First-principles data

one-shot HSE06 on r²SCAN+rVV10 orbitals and geometries gives a free-standing (001) film of 6 cation layers cut from polar orthorhombic (Pca21) Hf0.5Zr0.5O2 (polar axis c, Hf and Zr in alternate planes, with 4 H2O taken up on each face per 26 Å² cell, faces named by its polarization as cut) (remark: not checked against measurements; the film left that phase as it relaxed, and what it became depends on the search; some molecules are loosely bound and turn easily; sensitive to the arrangement of H; the k-mesh can miss a band edge) an ionisation energy (polarization's positive face) of 5.98 eV, an ionisation energy (polarization's negative face) of 5.97 eV, an electron affinity (polarization's positive face) of 1.00 eV, an electron affinity (polarization's negative face) of 0.99 eV and a calculated band gap (counting any surface states) of 5.0 eV.
r²SCAN+rVV10 gives an unsupported 5-cation-layer (111) slab cleaved from ferroelectric o-HfO₂ (Pca21) (polar along c, each face carrying 4 HF per 45 Å² surface cell) (remark: not checked against measurements; some molecules are loosely bound and turn easily; sensitive to the arrangement of H; the k-mesh can miss a band edge) an ionisation energy (polarization's positive face) of 5.73 eV, an ionisation energy (polarization's negative face) of 8.36 eV, an electron affinity (polarization's positive face) of 1.96 eV, an electron affinity (polarization's negative face) of 4.59 eV and a calculated band gap (counting any surface states) of 3.8 eV.
HSE06 on r²SCAN+rVV10 geometries predicts that a free-standing (110) film of 8 cation layers cut from polar orthorhombic (Pca21) ZrO2 (polar axis c, at +3% biaxial strain, bare) (remark: not checked against measurements; the k-mesh can miss a band edge) has an ionisation energy (mean of both faces) of 6.78 eV, an electron affinity (mean of both faces) of 1.54 eV and a calculated band gap (counting any surface states) of 5.2 eV.